- IrMgSr2O6 (space group Fm-3m), (001) in-plane biaxial strain of -2.4%: DFT-PBE (remark: not the ground state) net magnetic moment μ 0.18 μB per atom
- Ni8FePt7 (space group Fmmm), using the Mn7FeNi8 cell parameters: r2SCAN+rVV10 net magnetic moment μ 0.75 μB per atom